Calculated properties

compound  space group  functional  mixing energy relative to MgSiO3 and MgSnO3 in the R-3 structure [meV atom⁻¹]
Mg2O6SiSn  R3  r2SCAN  35.84